{"formula": "monoclinic La2TaAsO8", "sg": "Cm, No. 8", "case": "-2% biaxial strain parallel to (001)", "xc": "PBEsol", "longest distance from O to its first shell of neighbours [Å]": 1.984, "strain normal to the (001) plane [%]": 2.807}
{"formula": "Zr3HfO8", "sg": "Amm2", "case": "-0.75% biaxial strain in the (001) plane", "xc": "PBEsol", "longest distance from O to its first shell of neighbours [Å]": 2.071, "strain normal to the (001) plane [%]": 0.323}
{"formula": "monoclinic silica (SiO2)", "sg": "C2/c, No. 15", "case": "-0.8% biaxial strain parallel to (010)", "xc": "PBE", "longest distance from O to its first shell of neighbours [Å]": 1.638, "strain normal to the (010) plane [%]": -0.338}
{"formula": "orthorhombic tungsten(VI) oxide (WO3)", "sg": "Cmcm, No. 63", "case": "ε = -3% along [100], all other strain components zero", "xc": "PBE", "longest distance from O to its first shell of neighbours [Å]": 1.899}
{"formula": "orthorhombic W2SO9", "sg": "Cmmm, No. 65", "xc": "PBE", "longest distance from O to its first shell of neighbours [Å]": 1.918}
{"formula": "HfZrTi2O8", "sg": "Pmm2", "case": "+3.6% uniaxial strain along [001]", "xc": "PBEsol", "longest distance from O to its first shell of neighbours [Å]": 2.216, "mean transverse strain [%]": -1.121}
{"formula": "TiSiO4", "sg": "C2", "case": "+1% biaxial strain in the (001) plane", "xc": "PBEsol", "longest distance from O to its first shell of neighbours [Å]": 1.805, "strain normal to the (001) plane [%]": -1.095}
{"formula": "orthorhombic ordered Hf0.25Ti0.75O2", "sg": "Immm, No. 71", "case": "+0.75% biaxial strain parallel to (001)", "xc": "PBEsol", "longest distance from O to its first shell of neighbours [Å]": 2.067, "strain normal to the (001) plane [%]": -0.254}
{"formula": "Cd3TeO6", "sg": "P21/c", "case": "+1.5% biaxial strain in the (010) plane", "xc": "PBEsol", "longest distance from O to its first shell of neighbours [Å]": 1.972, "strain normal to the (010) plane [%]": -1.348}
{"formula": "orthorhombic LiCdPO4", "sg": "Pnma, No. 62", "case": "-2.25% uniaxial deformation along [100]", "xc": "PBEsol", "longest distance from O to its first shell of neighbours [Å]": 1.567, "mean transverse strain [%]": 0.699}
{"formula": "W3MoO12", "sg": "Pmmm", "case": "-1% uniaxial strain along [100]", "xc": "PBE", "longest distance from O to its first shell of neighbours [Å]": 1.916, "mean transverse strain [%]": 0.070}
{"formula": "triclinic sodium manganese dioxide (NaMnO2)", "sg": "P-1, No. 2", "case": "-0.5% uniaxial deformation along [001]", "xc": "PBE", "longest distance from O to its first shell of neighbours [Å]": 1.926, "mean transverse strain [%]": 0.116}